Simulation summary

According to r2SCAN, amorphous Zr89Ti11 oxide (remark: a learned potential made the glass) has a static dielectric constant of 25.5.
According to r2SCAN, a-Sb44S56 (remark: a learned potential made the glass) has a static dielectric constant of 20.4.
At the r2SCAN level, amorphous 62.3TiO2·28.4HfO2·9.3Ta2O5 (remark: a learned potential made the glass) shows a static dielectric constant of 25.4.
At the r2SCAN level, amorphous Si67P17Li16 oxide (remark: a learned potential made the glass) shows a static dielectric constant of 4.29.
At the r2SCAN level, a-Zr0.64Y0.36O1.61N0.14 (remark: a learned potential made the glass) shows a static dielectric constant of 22.4.
According to r2SCAN, amorphous As17Se59Te19S5 (remark: a learned potential made the glass) has a static dielectric constant of 15.5.
According to r2SCAN, amorphous 81.7HfO2·12.4Al2O3·5.9Y2O3 (remark: a learned potential made the glass) has a static dielectric constant of 16.2.
According to r2SCAN, amorphous 57.1SiO2·21.4B2O3·21.4P2O5 (remark: a learned potential made the glass) has a static dielectric constant of 4.21.
At the r2SCAN level, a-Sb40Te24S36 (remark: a learned potential made the glass) shows a static dielectric constant of 30.0.
At the r2SCAN level, a-Ge38As19Se43 (remark: a learned potential made the glass) shows a static dielectric constant of 14.3.
At the r2SCAN level, amorphous 87.6ZrO2·12.4Y2O3 (remark: a learned potential made the glass) shows a static dielectric constant of 20.7.
At the r2SCAN level, amorphous 20.5Ta2O5·36.1GeO2·31.3TiO2·12ZrO2 (remark: a learned potential made the glass) shows a static dielectric constant of 14.5.
According to r2SCAN, amorphous 42.7La2O3·38.7ZrO2·18.5Y2O3 (remark: a learned potential made the glass) has a static dielectric constant of 26.5.
According to r2SCAN, amorphous Ti77Ta12Ge11 oxide (remark: a learned potential made the glass) has a static dielectric constant of 23.8.
According to r2SCAN, amorphous 25.7Al2O3·42.1HfO2·26.3ZrO2·5.9La2O3 (remark: a learned potential made the glass) has a static dielectric constant of 16.0.
According to r2SCAN, a-Si0.95Zr0.05O1.381N0.413 (remark: a learned potential made the glass) has a static dielectric constant of 5.40.
At the r2SCAN level, amorphous 80.2La2O3·8.5Al2O3·11.3SiO2 (remark: a learned potential made the glass) shows a static dielectric constant of 23.0.
According to r2SCAN, amorphous Ta52Ge26Ti22 oxide (remark: a learned potential made the glass) has a static dielectric constant of 14.6.
According to r2SCAN, a-La0.5Lu0.5O1.225N0.183 (remark: a learned potential made the glass) has a static dielectric constant of 21.7.
According to r2SCAN, amorphous Ta58Y42 oxide (remark: a learned potential made the glass) has a static dielectric constant of 18.5.
According to r2SCAN, amorphous 53.1TiO2·33.9HfO2·13Al2O3 (remark: a learned potential made the glass) has a static dielectric constant of 19.1.
According to r2SCAN, amorphous 73Al2O3·27Na2O (remark: a learned potential made the glass) has a static dielectric constant of 7.46.
According to r2SCAN, amorphous 75.8TiO2·19.3La2O3·5Ta2O5 (remark: a learned potential made the glass) has a static dielectric constant of 26.9.
According to r2SCAN, a-Si0.54Ca0.2La0.16B0.1O1.055N0.41 (remark: a learned potential made the glass) has a static dielectric constant of 12.1.
At the r2SCAN level, amorphous Al68Mg22Si10 oxide (remark: a learned potential made the glass) shows a static dielectric constant of 8.32.
At the r2SCAN level, amorphous Hf50Y50 oxide (remark: a learned potential made the glass) shows a static dielectric constant of 20.9.
According to r2SCAN, amorphous 85.7TiO2·10.9La2O3·3.4Ta2O5 (remark: a learned potential made the glass) has a static dielectric constant of 28.2.
At the r2SCAN level, amorphous 73.4ZrO2·15.8Ta2O5·10.8Nb2O5 (remark: a learned potential made the glass) shows a static dielectric constant of 23.8.
According to r2SCAN, amorphous 73Ta2O5·27Al2O3 (remark: a learned potential made the glass) has a static dielectric constant of 14.0.
At the r2SCAN level, amorphous 95.3HfO2·4.7Ta2O5 (remark: a learned potential made the glass) shows a static dielectric constant of 19.7.
At the r2SCAN level, a-Zr0.73Hf0.27O1.687N0.209 (remark: a learned potential made the glass) shows a static dielectric constant of 23.5.
According to r2SCAN, amorphous 85.1HfO2·8.6Ga2O3·6.3Nb2O5 (remark: a learned potential made the glass) has a static dielectric constant of 17.4.